The point defect Al<sub>Zr</sub> in baddeleyite (ZrO<sub>2</sub>) (-1 charge state, 1 × 10²⁰ defects per cm³, excluding phonon scattering by free carriers) was studied in HSE06 (partly with r²SCAN force constants) + T-matrix and Boltzmann transport (remark: the same calculation in r2SCAN missed its lab check on dopants that give free carriers; the defect's scattering is probably a little low; the host's anharmonic force constants fit less well than usual), where its avg. phonon-defect scattering rate (ΔIFC only, f = 3 THz) equals 120 ns⁻¹.
Within a collision-limit estimate on ωB97M-V//PBE0-D3(BJ), the gas-phase reaction GaMe2(SiCl3) → GaMe2 + SiCl3 (remark: not checked against measurements) is found to have a log10 of an upper bound on the high-pressure rate constant in s⁻¹ at 200 °C of -14.8, a log10 of an upper bound on the high-pressure rate constant in s⁻¹ at 300 °C of -8.9 and a log10 of an upper bound on the high-pressure rate constant in s⁻¹ at 400 °C of -4.8.
Within HSE06 on r²SCAN+rVV10 geometries, In-doped Pbcn HfO<sub>2</sub> (6.25 cat.% In) with compensating O vacancies on 1.56% of O sites (ε<sub>xx</sub> = ε<sub>yy</sub> = 0% referred to the polar phase's (001) plane, this phase's own lowest-energy orientation, one SQS realization, Hf<sub>30</sub>In<sub>2</sub>O<sub>63</sub>) (remark: not checked against measurements) is found to have a ΔE relative to the polar Pca2_1 film of 21.2 meV per formula unit.
the dissociation of adsorbed Ir(CH<sub>2</sub>CHCH<sub>2</sub>)(CO)<sub>3</sub> into adsorbed Ir(CH<sub>2</sub>CCH<sub>2</sub>)(CO)<sub>3</sub> and H on H-precovered Ir(211) (5.5 H atoms per nm²) (lateral cell area: 1.82 nm²) was studied in harmonic transition-state theory on r²SCAN+rVV10//rev-vdW-DF2 (remark: the same calculation in rev-vdW-DF2 missed its lab check on clean surfaces' barriers; may be too fast, as any rise to the separated fragments isn't counted), where its common logarithm of the reaction probability per surface collision from the gas phase at 300 °C, layer blocking not included equals 0.0.
Within optB88-vdW//rev-vdW-DF2, atomic Si adsorbed on Ni-terminated δ-Ni2Si(100) (axes b < a < c) precovered with 13.4 Si per nm² (lateral cell area: 1.05 nm²) (remark: the same calculation in rev-vdW-DF2 missed its lab check on clean surfaces; the surface itself rearranges) is found to have an adsorption energy difference from the bare surface (positive if weaker) of 0.42 eV.
16-formula-unit rock-salt MgO supercell with 1 B_Mg and 1 Li_Mg (energetically preferred among the configurations studied, no residual stress, space group No. 8 (Cm), a ≤ b ≤ c (pseudocubic), monodomain at 0 K with strain held fixed) was studied in GGA-PBEsol (remark: the same calculation in r2SCAN+rVV10 missed its lab check; r2SCAN+rVV10 misses the rise in permittivity seen in real (Be,Mg)O films), where its lowest principal static dielectric constant equals 9.80, its middle eigenvalue of the static dielectric tensor equals 10.3 and its largest eigenvalue of the static dielectric tensor equals 10.9.
Within LAK on r²SCAN geometries, a Zn atom (bonded to 4 O; 3.06 Å from the defect) at an O vacancy holding one H (charge -1; as H on metal; the missing O was bonded to 3 In; nearest metals In at 1.7 Å, In at 1.8 Å, In at 2.2 Å, Zn at 3.1 Å and In at 3.2 Å) in amorphous InGaZnO4 (remark: such values missed their lab check; a learned potential made the glass; it may ionize in a larger cell; metals trap two of the electrons, and in HSE06 such forms are almost never as stable as charge +1) is found to have a ⁶⁷Zn quadrupole coupling constant (C_Q) of 28.2 MHz.
SiCl<sub>4</sub> adsorbed on Si-terminated Mo<sub>3</sub>Si(110) precovered with 17.7 Mo per nm² (lateral cell area: 1.35 nm²) was studied in RPBE//rev-vdW-DF2 (remark: the same calculation in rev-vdW-DF2 missed its lab check on clean surfaces; an adsorbed state may be short-lived; it may split as it lands; it binds differently on the clean surface), where its adsorption energy difference from the bare surface (positive if weaker) equals -0.30 eV.
Within r²SCAN ΔSCF on r²SCAN+rVV10 geometries, a C atom (bonded to O and Mo; one of 3 alike) of intact adsorbed Mo(CO)6 on bare Pt(111) surface (surface coverage 0.94 nm⁻²) (remark: its lab check passed, but had no case like this; at best metastable, as a reacted form is lower) is found to have a C 1s core-level binding energy (CLBE, Fermi-level reference, aligned to one measured peak) of 285.78 eV.
Within HSE06, Si on Hf's site next to Si on Hf's site in monoclinic HfO2 (P21/c) (charge -1, spin 1/2, about C1 symmetry, nucleus: O with 1 Si at 1.70 Å and 2 Hf at 2.11 to 2.15 Å, 1.7 Å from the atom with the most spin) (remark: this charge is never the stable one) is found to have an atomic p spin population ρ<sub>p</sub> (PAW sphere) of 0.036 electrons.
Ni3Sn4 (C2/m) (Ni3Sn4-type structure, axes b < c < a, β = 105°, in tension along [001], other stresses relaxed) was studied in r²SCAN, where its length of the most stretched Ni–Sn bond at 0% tensile strain equals 2.662 Å, its length of the most stretched Ni–Sn bond at 1% tensile strain equals 2.692 Å, its length of the most stretched Ni–Sn bond at 2.5% tensile strain equals 2.740 Å, its length of the most stretched Ni–Sn bond at 5% tensile strain equals 2.822 Å, its length of the most stretched Ni–Sn bond at 7.5% tensile strain equals 2.932 Å and its length of the most stretched Ni–Sn bond at 8.8% tensile strain equals 3.002 Å.
Within rev-vdW-DF2, the band of the Mo-O stretch of OH bonded to Mo (mixed with the motion of the slab's own bonds; one mode per cell) at the reacting site after the step O-MoCl3(OH)* + H2O → O-MoCl2(OH)2* + HCl (earlier: MoCl5 binds at O-H and loses Cl as HCl, then H2O replaces the grafted group's Cl with OH, releasing HCl) on α-cristobalite SiO<sub>2</sub>(101) surface with 4.9 single silanol groups per nm² (A<sub>cell</sub> = 1.6 nm²) (remark: not checked against measurements; the product may have lower forms; less sure, as it couples to atoms that were held) is found to have an IR intensity per cell with the field normal to the surface of 4.0 km/mol.
the gas-phase ligand exchange IrCl(CO)3 + SiH(CH3)3 → IrH(CO)3 + SiCl(CH3)3 was studied in PBE0-D3(BJ)//ωB97X-D3(BJ) (remark: not checked against measurements), where its H(TS) − ΣH(isolated starting reactants) at 298 K for step 2 of 2 on the singlet path equals 24.2 kJ mol⁻¹.
Within LAK on r²SCAN geometries, an O atom (bonded to 3 Ga; 2.20 Å from the defect) at an O vacancy holding two H (charge 0; as two H on metals; the missing O was bonded to 3 Ga; nearest metals Ga at 1.6 Å, Ga at 2.0 Å, Ga at 2.1 Å, Ga at 3.0 Å and Ga at 3.6 Å) in Ga<sub>2</sub>O<sub>3</sub> in the amorphous phase (remark: such values missed their lab check; a learned potential made the glass) is found to have a ¹⁷O quadrupolar coupling constant C_Q of 5.69 MHz.
The Si<sub>Al</sub>–H<sub>i</sub> center in corundum (Al<sub>2</sub>O<sub>3</sub>) (total spin moment of 0 μB in the 0 charge state and 1 μB in the -1 charge state) was studied in r²SCAN, where its mass-weighted displacement ΔQ between charge states 0 and -1 equals 1.64 amu^½ Å and its largest atom displacement on changing charge state, 0/-1 equals 0.14 Å.
Within optB88-vdW//rev-vdW-DF2, the reaction TiCpCl3* → TiCpCl2* + Cl* on Si/Ti-terminated Ti5Si3(0001) (remark: this method puts whole depositions too far uphill; the program warned about an electronic state; an adsorbate's ring lies on the surface, and has nearly left its metal) is found to have a surface reaction energy ΔE, each adsorbate in its own cell of -2.40 eV.